DFT results

HfSi2 [Cmcm], free-standing 0.92 nm diameter [100] nanowire, 15 atoms per repeat, as Hf5Si10, 300 K, current along the wire
functional: PBEsol on rescaled r²SCAN geometries
remark: not checked against measurements; partly reconstructed from the ideal cut; its moments gain little, and may vanish with more k-points
ballistic conductance G_b: 3.14 G₀
Sharvin conductance per unit area: 0.371 ×10¹⁵ S/m²
ratio of ballistic conductance per cross-sectional area to that of the bulk: 0.989
σ/σ_bulk (same constant τ): 0.503
ratio of majority-spin to total ballistic conductance: 53 %

the gas-phase protolysis MoHCp(CO)3 + HCl → MoCpCl(CO)3 + H2
functional: PW6B95-D3(BJ)//ωB97X-D3(BJ)
remark: the same calculation in ωB97M-V missed its lab check on activation energies
ΔH‡(298 K) relative to separated reactants on the singlet surface: 133.4 kJ mol⁻¹

amorphous Ga-Zn oxide (Ga:Zn = 1:5), H atom (neighbours Ga at 1.59 Å (which has 3 O), Zn at 1.96 Å (4 O); nearest O at 2.42 and 2.55 Å) at an O vacancy holding one H (charge -1; as H on metal; the missing O was bonded to 1 Ga and 3 Zn; nearest metals Ga at 1.7 Å, Zn at 1.8 Å, Zn at 2.3 Å, Zn at 2.6 Å and Zn at 3.1 Å)
functional: r²SCAN
remark: such values missed their lab check, which had only other elements; a learned potential made the glass; it may ionize in a larger cell; metals trap two of the electrons, and in HSE06 such forms are almost never as stable as charge +1
C_Q(²H): 0.075 MHz
EFG asymmetry parameter η: 0.10

C [Fd-3m], Hf on C's site, in its lowest form at each charge
functional: HSE06
ΔE^f (q = -1, E_F = E_v, hydrostatic, ΔV/V_0 = -1.5%): 728 meV
ΔE^f (q = -1, E_F = E_v, hydrostatic, ΔV/V_0 = +1.5%): -714 meV
change in defect formation energy at -2% biaxial strain in the (001) plane, most favorable orientation, charge state -1, Fermi level at the VBM: 1346 meV
change in defect formation energy at +2% biaxial strain in the (001) plane, most favorable orientation, charge state -1, Fermi level at the VBM: -2104 meV
change in defect formation energy at -1% strain under uniaxial stress along [110] for charge state -1, most favorable orientation, Fermi level at the VBM: 297 meV
change in defect formation energy at +1% strain under uniaxial stress along [110] for charge state -1, most favorable orientation, Fermi level at the VBM: -524 meV

reaction RuCp2* → Ru(Cp)* + (Cp)* on Ru(10-15) precovered with 8.9 CO per nm², 1.69 nm² surface supercell
functional: RPBE//rev-vdW-DF2
remark: an adsorbate's ring lies on the surface, and has nearly left its metal; the saddle has no imaginary mode on a rigid slab; the reactant is unbound in this method, so this means little
activation energy (E_a) relative to the adsorbed reactant state: 1.07 eV

amorphous In-Ga-Zn oxide (In:Ga:Zn = 1:4:1), In atom (with a share of the trapped electrons; neighbours O at 2.11, 2.30, 2.44 and 2.55 Å; nearest metal Ga at 2.75 Å; 3.47 Å from the defect) at interstitial H (charge -1; as a hydroxyl; nearest metals Ga at 2.5 Å, Zn at 2.7 Å, In at 2.7 Å, Ga at 3.0 Å and In at 3.0 Å)
functional: HSE06 on r²SCAN geometries
remark: such values missed their lab check, which had only other elements; a learned potential made the glass; it may ionize in a larger cell; metals trap two of the electrons, and in HSE06 such forms are almost never as stable as charge +1; includes a lasting rearrangement of the glass
¹¹⁵In quadrupolar coupling constant C_Q: -427 MHz
EFG asymmetry parameter η: 0.70

CHNH2* → CHNH* + H* on the Al-terminated NiAl(100) surface
functional: rev-vdW-DF2
remark: this method missed its lab check
activation energy (E_a) relative to the adsorbed reactant state: 0.87 eV

β-Ga2O3 [C2/m, no. 12], vacancy–aluminum complex (V_O–Al_Ga), Ga site with 6 O neighbours at a mean 2.00 Å and O site with 3 Ga neighbours at a mean 1.87 Å, magnetic moment 1 μ_B at q = +1 and 0 μ_B at q = 0, metastable configuration at q = +1
functional: HSE06 + one-dimensional multiphonon theory
remark: one charge is never the lowest (negative U); the pair isn't bound at some charges; near or past the s-wave limit, so it only shows fast capture; such values missed their lab check badly, and real capture can be far faster
direct multiphonon electron capture cross-section at 450 K, charge state +1: 7.3e-14 cm²

InGaZnO4 in the R3m structure with 25% Ge occupancy of the Zn positions (dopant density 3.1×10²¹ cm⁻³), Ga and Zn on separate crystal planes, periodically arranged neutral dopants, cell fixed to the undoped r2SCAN one, site point group m, spin-orbit interaction omitted
functional: r²SCAN
remark: not checked against measurements; the host is distorted throughout the cell; the valence band edge is ill-defined
shift on doping of the fourth-lowest level into which the valence band edge splits: 0.921 eV
spectral weight of the fourth-lowest level into which the valence band edge splits: 9 %

alpha-Ge, magnesium interstitial, net charge +2 e
functional: HSE06 (partly with r²SCAN force constants) + T-matrix
remark: not checked against measurements
lowest-lying phonon scattering resonance frequency, phase-shift derived, sharp or broad: 3.8 THz

CCCHCCC* dissociation to CCHCC* and C2* on Al–Ir-terminated IrAl(110) with an adlayer of 15.6 Al atoms nm⁻², 1.02 nm² surface supercell
functional: optB88-vdW//rev-vdW-DF2
remark: the same calculation in rev-vdW-DF2 missed its lab check on clean surfaces' barriers; the barrier may be too high, as the path starts above the reactants' lowest state
ΔE_TS relative to the clean surface (gas-phase reference for both): 0.31 eV

wurtzite AlN, sulfur–germanium complex (S_N–Ge_Al), charge +1, spin 1/2, about Cs symmetry, nucleus: Al with 4 N at 1.88 to 1.92 Å, 2.67 Å from the atom with the most spin, mean of 2 alike
functional: DD-PBE0 on HSE06 geometries
remark: this charge is never the stable one; the isotropic part lacks core polarization
²⁷Al Fermi contact coupling A_iso: -12.5 MHz
²⁷Al anisotropic hyperfine constant b (A∥ = a + 2b): 2.99 MHz

solid Co2(C11H28Si4)(CO)6 (C11H28Si4 has SMILES C#C[Si]([Si](C)(C)C)([Si](C)(C)C)[Si](C)(C)C), molecular crystal, space group Pbca, 8 formula units per primitive cell
functional: rev-vdW-DF2
d_avg(Co–C): 1.863 angstrom
mean Co–Co distance across the bridging ligands: 2.457 angstrom
shortest intermolecular H···H distance: 2.22 angstrom
min. intermol. C-H dist.: 2.81 angstrom
min. intermol. O-C dist.: 3.17 angstrom
min. intermol. Co-O dist.: 4.09 angstrom

diamond cubic Si [Fd-3m], Ga on Si's site next to interstitial Ni, charge -1, atom: Ni with 6 Si at 2.30 to 2.38 Å, part of the defect
functional: PBEsol ΔSCF on r²SCAN geometries
remark: such values missed their lab check, which had only other elements; one k-point can split like atoms by about 0.3 eV
Ni 2p XPS chemical shift vs. interstitial Ni (q = 0): -0.38 eV

amorphous In-Ga-Zn oxide (In:Ga:Zn = 3:2:1), In atom (with a share of the trapped electrons; neighbours O at 2.12, 2.18, 2.26 and 2.45 Å; nearest metal Ga at 3.10 Å; 1.76 Å from the defect) at an O vacancy (charge 0; the missing O was bonded to 2 In and 1 Ga; nearest metals In at 1.5 Å, In at 1.8 Å, Ga at 2.2 Å, In at 3.6 Å and Ga at 3.7 Å)
functional: LAK on r²SCAN geometries
remark: such values missed their lab check, which had only other elements; a learned potential made the glass; the structure isn't a minimum in HSE06
¹¹⁵In quadrupolar coupling constant C_Q: 229 MHz
EFG asymmetry parameter η: 0.43

(101)-oriented α-cristobalite SiO2 with a single-silanol surface concentration of 4.9 × 10¹⁴ cm⁻², V atom (in C9H22O4V; bonded to 4 O, and to O of the surface) of the adsorbed product of the step O-H* + VO(OiPr)3 → O-V(OH)(OiPr)3*, areal coverage of 0.61 per square nanometer
functional: r²SCAN on r²SCAN+rVV10 geometries
remark: the product may have lower forms
ground-state q_Bader(V): 2.28 e
final-state Bader charge of V, including the core-hole charge: 1.95 e
extra electrons in the adsorbate's Bader volumes with the core hole relative to the ground state (overestimate of charge transfer): 0.31

bare CoO(100), reaction CoCl2(NH3)* + 2 H* (on O) → Co vacancy holding 2 H + CoCl2(NH3)(g) at a top Co atom (originally bonded to 5 O), 1.42 nm² cell
functional: HSE06-D3(BJ)//r²SCAN+rVV10
remark: not checked against measurements; a structure isn't fully relaxed
desorption energy (E_des) of the etch product: 3.03 eV

LaF3(0001), ligand transfer F* + SiBr(CH3)3 → Br* + SiF(CH3)3, which hands Br to a top La atom (originally bonded to 9 F), surface unit cell of 1.33 nm²
functional: HSE06-D3(BJ)//r²SCAN+rVV10
remark: not checked against measurements; includes a rearrangement after desorption
product desorption energy: -0.23 eV

triclinic ordered GeSe0.75S0.25 [P-1, no. 2], manganese interstitial, ordered alloy, chemical potentials referenced to the elemental phases
functional: rev-vdW-DF2 with HSE06 band edges
remark: a lower state may be missing; not checked against measurements
formation energy ΔE_f with the Fermi level at the center of the bandgap: 1.08 eV
stable charge state q at midgap E_F: 1 e

Zn-Hf co-doped wurtzite AlN with 8.33% Zn and 8.33% Hf on the cation sites, film orientation (0001), +2% biaxial strain, single quasi-random Al40Zn4Hf4N48 supercell, lowest unconstrained path located for switching 48 formula units
functional: r²SCAN+rVV10
remark: not checked against measurements
ferroelectric switching barrier: 71.5 meV per formula unit

As dangling bond with one As, one Ga and one In back-bond near the Al2O3/As-terminated In0.5Ga0.5As(001) interface, 1.4 Å into the In0.5Ga0.5As from interface 2, the lower As-terminated (001) face of In0.5Ga0.5As against Al2O3, total charge 0, reaction: among the atoms of As• + H2S, a step that forms As-S
functional: LC-ωPBE
remark: one path at one site in one model; a more direct path may be much lower; a doubtful saddle; no saddle lies above both ends; not checked against measurements
reverse reaction barrier: 0.18 eV

hexagonal CdSe, silver interstitial
functional: DD-RSH-CAM
nearest-neighbour Ag–Se distance, charge state +1: 2.77 angstrom

transition state for aqueous cleavage of the Ti-O bond in the Ti(OH)3-OTi(OH)3 cluster model of TiO2 by OH⁻, 2 further explicit waters, etchant at 1 mol/L, hydrolysis; at this point: Ti-O breaks
functional: B3LYP-D4/C-PCM
interatomic distance r(Ti-O) for the bond to the departing group: 3.025 angstrom
magnitude of the imaginary wavenumber: 73 cm-1

hydroxylated MgO(111) substrate with 13.1 × 10¹⁴ bridging OH groups/cm², surface O atom (bonded to 2 H and 3 Mg; donating 2 H bonds to O; 0.3 Å above the adsorbate-free surface's top heavy atom) beside reacted acetylacetone (enol) (split into C5H7O2 (with no bond to the surface) and H (on O)), areal coverage of 1.09 per square nanometer
functional: r²SCAN ΔSCF on r²SCAN+rVV10 geometries
remark: other products may be lower
binding energy E_b of the oxygen 1s level with respect to the vacuum level of the surface without adsorbates (calibrated to one measured line): 535.76 eV
O 1s relative binding energy (substrate line set to zero): 3.53 eV
O 1s core-level shift excluding final-state screening, relative to the same line of the substrate: 2.80 eV
final-state contribution to the O 1s core-level shift relative to the substrate peak: 0.73 eV

cubic AlOs [Pm-3m, no. 221], free-standing (111) slab, 0.78 nm thick,, 9 atomic layers, symmetric Al termination
functional: RPBE on rescaled r²SCAN geometries
remark: not checked against measurements
per-atom excess energy E_exc vs. bulk (0 K, extra atoms vs. Al metal): 0.416 eV per atom
E_excess/A_nominal at 0 K (surplus atoms vs. metallic Al): 1.88 J/m^2

F in the symmetric tilt Σ3(111)/[1-10] GB of fcc Al, solute coverage of one atom per 0.83 nm²
functional: RPBE
remark: the same calculation in r2SCAN missed its lab check
segregation energy from its most stable form, off the lattice sites beside an empty Al site, in bulk Al (negative if bound) (most stable site): -0.04 eV

additional silver atom in the amorphous ZrSiO4 matrix, q = -1, midgap Fermi level, mean over the most stable site in each supercell
functional: HSE06 on r²SCAN geometries
remark: not checked against measurements; a learned potential made the glass
solution energy relative to a free silver atom: 1.42 eV

Zn on Al's site near the interface of amorphous Al2O3 on amorphous InGaZn4O7, 1.9 Å into the amorphous Al2O3 from interface 2, at a site bonded to 5 O
functional: r²SCAN
remark: one site in one model; shallow levels aren't counted
preferred charge state for a Fermi level at the valence band top of amorphous InGaZn4O7: 1 e
stable charge state at the CBM of amorphous InGaZn4O7: -1 e

substitutional C on the Si site near the SiO2/4H-SiC(11-20) interface, a-SiO2 side, 0.6 Å from interface 2, local coordination 1 C + 3 O
functional: HSE06
remark: one site in one model; shallow levels aren't counted; involves a charge that breaks a bond of the interface's own; its depth differs with its charge
stable charge state q at E_F = E_V (4H-SiC): 2 e
q(E_F = E_C), 4H-SiC: -2 e

one additional H atom incorporated in an amorphous Ta50Si20N30 matrix, without quantum tunnelling, averaged across cells
functional: r²SCAN + harmonic transition-state theory
remark: not checked against measurements; for H in metallic glasses such barriers are mostly above the measured ones; a learned potential made the glass; may be off by several orders of magnitude
diffusion coefficient at 25 °C as log₁₀(D/(m²/s)): -24.1
diffusion coefficient at 100 °C as log₁₀(D/(m²/s)): -20.5
diffusion coefficient at 400 °C as log₁₀(D/(m²/s)): -14.1

reactant-complex minimum on the gas-phase potential energy surface for the silylation ScBr3 + SiHCl3 → Sc(SiCl3)Br2 + HBr, singlet state
functional: PW6B95-D3(BJ)//ωB97X-D3(BJ)
remark: not checked against measurements
relative enthalpy ΔH at 298 K (isolated reactants taken as zero): -62.0 kJ mol⁻¹

Ta(NMe2)5 adsorbed on hydroxylated bixbyite In2O3(111), with 3.4 bridging OH per nm², coverage 0.56 × 10¹⁴ cm⁻², molecular state
functional: HSE06-D3//r²SCAN+rVV10
remark: not checked against measurements; the gap nearly closes, so it's sensitive to the cell and method; a bond of the surface opens
adsorption energy (negative if bound): -1.52 eV